r²SCAN + Boltzmann transport gives thin Ru layer, melted and quenched, on top of an fcc-Cu(100) surface (overlayer of 30 atoms/nm², configurational average (n = 2), 102 Å² surface supercell) (remark: this method missed its lab check; a learned potential made the layer; so thin a layer can crystallize, which makes the result depend on the cell) a complement of the specularity parameter, 1 - p (0 for specular scattering) of 0.923 and a (ρ − ρ_bulk)·d per surface of a thick film of 10.54 μΩ cm nm.

PBEsol + Boltzmann transport gives Nb-terminated C40 NbSi2(10-10) with a flat, clean surface (cut leaving the top layer 0.66 Å over a (Si) layer, smallest surface repeat unit) (remark: the same calculation in r2SCAN missed its lab check on pure metals) a complement of the specularity parameter, 1 - p (0 for specular scattering) of 0.350, a resistivity increase due to surface scattering times film thickness, per surface, for thick films, averaged over the direction of current flow of 11.28 μΩ cm nm, a surface-scattering contribution to the resistivity–thickness product per surface, thick-film limit, current along [1-210] of 11.58 μΩ cm nm, a surface-scattering contribution to the resistivity–thickness product per surface, thick-film limit, current along [0001] of 10.99 μΩ cm nm, a diffuse scattering fraction 1 - p before relaxation (0 for specular scattering) of 0.358 and a resistivity increase due to surface scattering times film thickness, per surface, for thick films with specularity set to zero of 32.24 μΩ cm nm.

r²SCAN + Boltzmann transport predicts that fcc Rh(110) surface with one N adatom per surface cell (surface cell area 123 Å²) (remark: this method missed its lab check) has a complement of the specularity parameter, 1 - p (0 for specular scattering) of 0.593, a resistivity increase due to surface scattering times film thickness, per surface, for thick films, averaged over the direction of current flow of 3.54 μΩ cm nm, a surface-scattering contribution to the resistivity–thickness product per surface, thick-film limit, current along [1-10] of 2.90 μΩ cm nm, a surface-scattering contribution to the resistivity–thickness product per surface, thick-film limit, current along [001] of 4.18 μΩ cm nm, a defect cross-section for diffuse scattering of 10.4 Å² and a ρt (defective) − ρt (clean), scaled to an areal defect density of 1 nm⁻² of 0.62 μΩ cm nm.

LAK + Boltzmann transport predicts that thin melt-quenched TiN liner on bcc Mo(211) (overlayer of 44 atoms/nm², configurational average (n = 2), 146 Å² surface supercell) (remark: the same calculation in r2SCAN missed its lab check; a learned potential made the layer; so thin a layer can crystallize, which makes the result depend on the cell) has a complement of the specularity parameter, 1 - p (0 for specular scattering) of 0.747, a resistivity increase due to surface scattering times film thickness, per surface, for thick films, averaged over the direction of current flow of 8.86 μΩ cm nm, a surface-scattering contribution to the resistivity–thickness product per surface, thick-film limit, current along [1-1-1] of 7.90 μΩ cm nm and a surface-scattering contribution to the resistivity–thickness product per surface, thick-film limit, current along [01-1] of 9.82 μΩ cm nm.

LAK + Boltzmann transport gives N-adsorbed PtSi(010) surface in the MnP structure, 1 N atom per cell (surface cell area 134 Å²) (remark: the same calculation in r2SCAN missed its lab check on pure metals) a complement of the specularity parameter, 1 - p (0 for specular scattering) of 0.714, a resistivity increase due to surface scattering times film thickness, per surface, for thick films, averaged over the direction of current flow of 20.44 μΩ cm nm, a surface-scattering contribution to the resistivity–thickness product per surface, thick-film limit, current along [100] of 20.54 μΩ cm nm, a surface-scattering contribution to the resistivity–thickness product per surface, thick-film limit, current along [001] of 20.35 μΩ cm nm, a defect cross-section for diffuse scattering of 52.7 Å² and a ρt (defective) − ρt (clean), scaled to an areal defect density of 1 nm⁻² of 15.11 μΩ cm nm.

LAK + Boltzmann transport gives bcc W(110) with 7.9 N atoms per nm², deposited at random and annealed (mean of 2 samples, 114 Å² surface cell) (remark: the same calculation in r2SCAN missed its lab check) a complement of the specularity parameter, 1 - p (0 for specular scattering) of 0.589, a resistivity increase due to surface scattering times film thickness, per surface, for thick films, averaged over the direction of current flow of 9.61 μΩ cm nm, a surface-scattering contribution to the resistivity–thickness product per surface, thick-film limit, current along [001] of 13.50 μΩ cm nm and a surface-scattering contribution to the resistivity–thickness product per surface, thick-film limit, current along [1-10] of 5.69 μΩ cm nm.

r²SCAN + Boltzmann transport gives bcc Mo(100) roughened by a compact island of about half a monolayer of its own atoms (159 Å² surface cell) (remark: this method missed its lab check; the bare face reconstructs in this cell) a complement of the specularity parameter, 1 - p (0 for specular scattering) of 0.820 and a (ρ − ρ_bulk)·d per surface of a thick film of 10.49 μΩ cm nm.

PBEsol + Boltzmann transport gives ideal flat Cu-terminated CuAl(001) surface of the C2/m phase, free of adsorbates (cut with its top layer 1.33 Å above the next (Al/Cu) layer, primitive surface cell, cell with β = 125°) (remark: the same calculation in r2SCAN missed its lab check on pure metals) a complement of the specularity parameter, 1 - p (0 for specular scattering) of 0.471, a resistivity increase due to surface scattering times film thickness, per surface, for thick films, averaged over the direction of current flow of 10.93 μΩ cm nm, a surface-scattering contribution to the resistivity–thickness product per surface, thick-film limit, current along [010] of 5.33 μΩ cm nm, a surface-scattering contribution to the resistivity–thickness product per surface, thick-film limit, current along [100] of 16.56 μΩ cm nm, a diffuse scattering fraction 1 - p before relaxation (0 for specular scattering) of 0.464 and a resistivity increase due to surface scattering times film thickness, per surface, for thick films with specularity set to zero of 23.19 μΩ cm nm.

r²SCAN + Boltzmann transport predicts that hcp Ru(0001) roughened by 0.75 monolayer of its own atoms on random lattice sites (mean of 2 realizations, slab cross-section 101 Å²) (remark: this method missed its lab check) has a complement of the specularity parameter, 1 - p (0 for specular scattering) of 0.736 and a (ρ − ρ_bulk)·d per surface of a thick film of 5.27 μΩ cm nm.

r²SCAN + Boltzmann transport gives Si-terminated fluorite CoSi2(100) roughened by a half-monolayer strip of its own atoms between two straight steps (steps about 15.0 Å apart, 113 Å² surface cell) (remark: this method missed its lab check on pure metals; the bare face reconstructs in this cell) a complement of the specularity parameter, 1 - p (0 for specular scattering) of 0.466, a resistivity increase due to surface scattering times film thickness, per surface, for thick films, averaged over the direction of current flow of 7.64 μΩ cm nm, a single-surface contribution to Δρ·d in a thick film with [011] current parallel to the steps of 3.86 μΩ cm nm and an excess resistivity–thickness product per surface in the thick-film limit, with current along [01-1] normal to the step edges of 11.34 μΩ cm nm.

PBEsol with spin–orbit coupling + Boltzmann transport gives fcc Ir(111) surface with one Cl adatom per surface cell (surface cell area 102 Å²) (remark: the same calculation in r2SCAN missed its lab check) a complement of the specularity parameter, 1 - p (0 for specular scattering) of 0.639, a (ρ − ρ_bulk)·d per surface of a thick film of 3.98 μΩ cm nm, a defect cross-section for diffuse scattering of 14.7 Å² and a ρt (defective) − ρt (clean), scaled to an areal defect density of 1 nm⁻² of 0.92 μΩ cm nm.

PBEsol + Boltzmann transport gives fcc Cu(100) roughened by a compact island of about half a monolayer of its own atoms (surface cell area 102 Å²) (remark: the same calculation in r2SCAN missed its lab check) a complement of the specularity parameter, 1 - p (0 for specular scattering) of 0.483 and a (ρ − ρ_bulk)·d per surface of a thick film of 5.54 μΩ cm nm.